DFT results

Calculations on tetragonal Sn₃Pt₄MgLa₂ (P-4m2) with r2SCAN yield a bandwidth of hyperbolic dispersion of 0.00 eV and an avg. Im ε_inter for λ from 800 to 2500 nm of 34.
With r2SCAN, we obtain for rhombohedral Ag₅Mg₁₂Ba₂ (R-3m) a bandwidth of hyperbolic dispersion of 0.00 eV and an avg. Im ε_inter for λ from 800 to 2500 nm of 58.
With r2SCAN, we obtain for Ba4CaMg5 (P4/mmm) a bandwidth of hyperbolic dispersion of 0.00 eV and an avg. Im ε_inter for λ from 800 to 2500 nm of 23.
Calculations on tetragonal AlIn₈Ca₂ (P4/mmm) with r2SCAN yield a bandwidth of hyperbolic dispersion of 0.00 eV and an avg. Im ε_inter for λ from 800 to 2500 nm of 61.
With r2SCAN, we obtain for hexagonal Al₇C₃N₃ (P6₃mc) a bandwidth of hyperbolic dispersion of 0.62 eV and an avg. Im ε_inter for λ from 800 to 2500 nm of 0.73.
Calculations on tetragonal Sn₄Pd₃MgCa₂ (P-4m2) with r2SCAN yield a bandwidth of hyperbolic dispersion of 0.00 eV and an avg. Im ε_inter for λ from 800 to 2500 nm of 29.
With r2SCAN, we obtain for orthorhombic Ga₃Ag₂Mg (Cmmm) a bandwidth of hyperbolic dispersion of 0.00 eV and an avg. Im ε_inter for λ from 800 to 2500 nm of 69.
With r²SCAN+U, we obtain for rhombohedral perovskite lanthanum manganite a bandwidth of hyperbolic dispersion of 0.00 eV and an avg. Im ε_inter for λ from 800 to 2500 nm of 3.9.
With r2SCAN, we obtain for orthorhombic Cd₂PtBa (Cmcm) a bandwidth of hyperbolic dispersion of 0.00 eV and an avg. Im ε_inter for λ from 800 to 2500 nm of 29.
Calculations on orthorhombic Ni₃Ca₂Ge₂ (Pmma) with r2SCAN yield a bandwidth of hyperbolic dispersion of 0.00 eV and an avg. Im ε_inter for λ from 800 to 2500 nm of 30.
With r2SCAN, we obtain for tetragonal Zn₉Pd₂Sr (I4₁/amd) a bandwidth of hyperbolic dispersion of 0.00 eV and an avg. Im ε_inter for λ from 800 to 2500 nm of 57.
Calculations on YSc2Se3 (Immm) with r2SCAN yield a bandwidth of hyperbolic dispersion of 0.00 eV and an avg. Im ε_inter for λ from 800 to 2500 nm of 17.
Calculations on hexagonal GaZn₁₅ (P-6m2) with r2SCAN yield a bandwidth of hyperbolic dispersion of 0.00 eV and an avg. Im ε_inter for λ from 800 to 2500 nm of 21.
Calculations on orthorhombic MoV₁₂Ge₃ (Pmmm) with r2SCAN yield a bandwidth of hyperbolic dispersion of 0.00 eV and an avg. Im ε_inter for λ from 800 to 2500 nm of 66.
With r2SCAN, we obtain for orthorhombic InPt₂La₂ (Cmmm) a bandwidth of hyperbolic dispersion of 0.00 eV and an avg. Im ε_inter for λ from 800 to 2500 nm of 31.
Calculations on hexagonal Pt₂SrB (P6₂22) with r2SCAN yield a bandwidth of hyperbolic dispersion of 0.00 eV and an avg. Im ε_inter for λ from 800 to 2500 nm of 30.
Calculations on orthorhombic Ni₄LaSi (Cmmm) with r2SCAN yield a bandwidth of hyperbolic dispersion of 0.00 eV and an avg. Im ε_inter for λ from 800 to 2500 nm of 51.
With r²SCAN+rVV10, we obtain for tetragonal PbK₈Te₆ (I-42m) a bandwidth of hyperbolic dispersion of 1.34 eV and an avg. Im ε_inter for λ from 800 to 2500 nm of 0.49.
With r2SCAN, we obtain for tetragonal CuRh₄Ca₂Sb₃ (P-4m2) a bandwidth of hyperbolic dispersion of 0.00 eV and an avg. Im ε_inter for λ from 800 to 2500 nm of 33.
Calculations on tetragonal PdRh₂Si₂ (P4/mbm) with r2SCAN yield a bandwidth of hyperbolic dispersion of 0.00 eV and an avg. Im ε_inter for λ from 800 to 2500 nm of 31.
Calculations on Y2IrPtAl4 (Amm2) with r2SCAN yield a bandwidth of hyperbolic dispersion of 0.00 eV and an avg. Im ε_inter for λ from 800 to 2500 nm of 25.
With r2SCAN, we obtain for orthorhombic Ni₃Ta₂B₂ (Cmmm) a bandwidth of hyperbolic dispersion of 0.00 eV and an avg. Im ε_inter for λ from 800 to 2500 nm of 45.
Calculations on Pt2RhIn (P4/mmm) with r2SCAN yield a bandwidth of hyperbolic dispersion of 0.00 eV and an avg. Im ε_inter for λ from 800 to 2500 nm of 34.
Calculations on tetragonal PdRh₃Sr₂Ge₄ (P-4m2) with r2SCAN yield a bandwidth of hyperbolic dispersion of 0.00 eV and an avg. Im ε_inter for λ from 800 to 2500 nm of 44.